DFT results

Ti single atom on a free-standing 1H-WS2 monolayer with a single O-for-S substitution in the top S layer by rev-vdW-DF2 on r2SCAN+rVV10 geometries (remark: not checked against measurements; assumes that the spin changes freely) => barrier to pass through the sheet from where it lands (from above) 3.29 eV, barrier to pass through the sheet from where it lands (from below) 2.34 eV
lone zirconium atom on a free-standing one-layer 1H-TaS2 membrane with one missing S atom in the top face by rev-vdW-DF2 (remark: not checked against measurements) => barrier to pass through the sheet from where it lands (from above) 2.31 eV, barrier to pass through the sheet from where it lands (from below) 2.16 eV
lone Sn atom on a substrate-free pristine 1T-ZrS2 single layer by HSE06+rVV10 on r2SCAN+rVV10 geometries (remark: not checked against measurements; assumes that the spin changes freely) => barrier to pass through the sheet from where it lands 3.83 eV
one Fe atom on defect-free freestanding single-layer 1H-MoSe2 by HSE06+rVV10 on r2SCAN+rVV10 geometries (remark: not checked against measurements) => barrier to pass through the sheet from where it lands 0.85 eV
one Ti atom on suspended single-layer h-BN with a 21.8° tilt GB made of 5-7 rings, N-N bonded by HSE06+rVV10 on r2SCAN+rVV10 geometries (remark: not checked against measurements; a lower path may be missing; a trap on the path costs more to leave; from below, a trap on the path costs more to leave; the highest hop lies on one face, not in the crossing) => barrier to pass through the sheet from where it lands (from above) 0.58 eV, barrier to pass through the sheet from where it lands (from below) 0.60 eV
one cobalt atom on an unsupported InSe monolayer with one selenium vacancy on the upper side by rev-vdW-DF2 on r2SCAN+rVV10 geometries (remark: not checked against measurements; from below, a trap on the path costs more to leave) => barrier to pass through the sheet from where it lands (from above) 0.73 eV, barrier to pass through the sheet from where it lands (from below) 0.23 eV
Co adatom on free-standing monovacancy graphene (one C atom missing) by RPBE on r2SCAN+rVV10 geometries (remark: not checked against measurements; leaving the opening costs more) => barrier to pass through the sheet from where it lands 2.87 eV
one Pd atom on free-standing monolayer h-BN with a 21.8° tilt boundary of pentagons and heptagons, with B-B bonds by rev-vdW-DF2 on r2SCAN+rVV10 geometries (remark: not checked against measurements) => barrier to pass through the sheet from where it lands (from above) 3.72 eV, barrier to pass through the sheet from where it lands (from below) 3.35 eV
lone Ta atom on a substrate-free pristine 1T-PtS2 single layer by r2SCAN+rVV10 (remark: not checked against measurements) => barrier to pass through the sheet from where it lands 2.95 eV
single Li atom on suspended 1H-MoS2 monolayer with a nearest opposite-face pair of S vacancies at 2% biaxial tension by r2SCAN+rVV10 (remark: not checked against measurements; the path crosses beside the opening) => barrier to pass through the sheet from where it lands 4.14 eV
lone Ru atom on a substrate-free pristine 1T-TiS2 single layer by r2SCAN+rVV10 (remark: not checked against measurements; assumes that the spin changes freely) => barrier to pass through the sheet from where it lands 1.63 eV, barrier to pass through the sheet from its deepest site 1.76 eV
one Sr atom on free-standing pristine monolayer 1H-MoS2 by rev-vdW-DF2 on r2SCAN+rVV10 geometries (remark: not checked against measurements; assumes that the spin changes freely) => barrier to pass through the sheet from where it lands 7.44 eV
one Ti atom on free-standing monolayer 1T-TiS2 with two S vacancies, one in each face and as close as they can be by rev-vdW-DF2 on r2SCAN+rVV10 geometries (remark: not checked against measurements; the empty opening is metastable; a trap on the path costs more to leave) => barrier to pass through the sheet from where it lands 0.62 eV
lone zinc (Zn) atom on free-standing monolayer hexagonal BN with a single B vacancy whose 3 surrounding atoms are O-substituted by RPBE on r2SCAN+rVV10 geometries (remark: not checked against measurements) => barrier to pass through the sheet from where it lands 5.39 eV
one chromium atom on an unsupported 1H-TaS2 monolayer with a pair of sulfur vacancies stacked directly above one another in the two faces by rev-vdW-DF2 (remark: not checked against measurements) => barrier to pass through the sheet from where it lands 1.93 eV
lone Co atom on a substrate-free pristine 1T-PtSe2 single layer by HSE06+rVV10 on r2SCAN+rVV10 geometries (remark: not checked against measurements) => barrier to pass through the sheet from where it lands 0.89 eV, barrier to pass through the sheet from its deepest site 1.09 eV